DFT results

formula, system, theory, remark, result
dissociative electron capture by PbH to give Pb + H⁻ in the gas phase, -, PBE0-D3(BJ)//ωB97X-D3(BJ), not checked against measurements; an atom's spin-orbit lowering may be too small, thermochemical threshold E_th(0 K) 1.32 eV
a-InGaZnO4 at a low density of 5.53 g/cm³, "O atom (bonded to 1 In, 1 Ga and 1 Zn; 2.91 Å from the defect) at interstitial H (charge -1; as H on metal; nearest metals Zn at 1.6 Å, Zn at 1.7 Å, Zn at 2.9 Å, Zn at 3.1 Å and In at 3.3 Å)", HSE06 on r²SCAN geometries, such values missed their lab check; a learned potential made the glass; usually not the lowest form at this charge, ¹⁷O quadrupole coupling constant (C_Q) 4.38 MHz
Ta(CH3OH)(NH2)* decomposition to Ta(NH2)* and CH3OH* over the N-terminated (10-11) facet of epsilon-TaN, -, harmonic transition-state theory on optB88-vdW//rev-vdW-DF2, the same calculation in rev-vdW-DF2 missed its lab check on barriers, "log10 k_fwd (s⁻¹) at 200 °C 6.7; log10 k_fwd (s⁻¹) at 300 °C 8.0; log10 k_fwd (s⁻¹) at 400 °C 8.9; log₁₀(k_−1/s⁻¹), reverse step, per site with θ = 1 for each reacting adsorbate, T = 300 °C 6.8"
amorphous In-Zn mixed oxide with a molar In-to-Zn ratio of 1:1, "O atom (bonded to 2 In and 2 Zn at 1.90 to 2.21 Å), defect-free, melt-quenched sample 4", HSE06 on r²SCAN geometries, such values missed their lab check; a learned potential made the glass, ¹⁷O quadrupole coupling constant (C_Q) -0.86 MHz
"La-substituted GaN in the layered hexagonal phase, kept flat, with La at 8.33% cation-site occupancy", "-2% biaxial strain relative to the wurtzite phase's (0001) plane, one Ga44La4N48 SQS cell", r2SCAN, not checked against measurements, relative energy with respect to the wurtzite film 526.5 meV per formula unit
polar orthorhombic (Pca21) Hf0.5Zr0.5O2 with Zn on 3.12% of the cation sites and compensating vacancies on 1.56% of the O sites, "stress-free, one quasi-random Zr16Hf15ZnO63 cell, uniform polarization reversal through the tetragonal structure", r²SCAN+rVV10, not checked against measurements, "energy barrier to polarisation reversal, ΔE_b 46.7 meV per formula unit; E_reversed − E_initial (dopants fixed in place) 10.2 meV per formula unit; spontaneous polarisation along c, taken as half the switched charge 49.3 μC/cm2"
polar-face SiO2/4H-SiC structure with one Si atom near the interface replaced by C, "0.8 Å into the 4H-SiC from interface 1, the Si face, (0001), of 4H-SiC against SiO2, at a site bonded to 3 C + 1 O, Fermi level at the VBM of 4H-SiC, against graphite and Si", HSE06, one site in one model; not converged with the cell's size; not checked against measurements, defect formation energy in charge state -2 10.78 eV
anatase-phase TiO2 in which 1 Er and 1 Ta replace Ti atoms in a cell of 8 formula units, "lowest-energy configuration found, relaxed to zero stress, space group P1, parent anatase axes with a ≤ b, single domain at 0 K and constant strain", r²SCAN+rVV10 with PBEsol's Born charges and ε∞, "this method missed its lab check; the cell is polar, so this may be a frozen ferroelectric's response", orientationally averaged static dielectric constant 49.3; static dielectric constant along a 54.9; static dielectric constant along b 70.1; static permittivity ε_c 22.9
bare Cu(111), "reaction Hf(NMe2)4 → Hf(NMe2)3* + NMe2* (Hf(NMe2)4 = tetrakis(dimethylamido)hafnium) at a full inhibitor layer of butylamine (bound by BuNH2 → C4H10N* + ½ H2; 6.1 per nm²), 1.48 nm² cell, gas at 10 Pa", transition-state theory on rev-vdW-DF2//r²SCAN+rVV10, "not checked against measurements; a surface atom is drawn up, over an unknown barrier; from a constrained structure, not a true saddle; its electronic state is in doubt; with estimated vibrations", "log k (base 10, k in s⁻¹) for the surface reaction from the adsorbed state at 250 °C -25.8"
reaction Ni(NO)* → Ni* + NO* on Ni-terminated δ-Ni2Si(100) (axes b < a < c), -, r²SCAN+rVV10//rev-vdW-DF2, this method puts whole depositions too far uphill, "surface reaction energy ΔE, each adsorbate in its own cell 0.12 eV"
(32-51) twin boundary in MoP of WC structure type, -, PBEsol, not checked against measurements, ideal work of separation 3.57 J/m²
Si(001)-(2×1) surface terminated with hydrogen except at the reaction site, "band of the Si-Si stretch of SiH3 bonded to Si (mixed with the motion of the slab's own bonds; 2 modes per cell) at the reacting site after the step Si2H6(g) → SiH3* + SiH3* (at the two atoms of one dimer (bare Si and bare Si)), lateral cell size 2.4 nm²", PBEsol, "not checked against measurements; the product may have lower forms; rough, from few k-points", IR intensity per cell summed over both in-plane directions 1.6 km/mol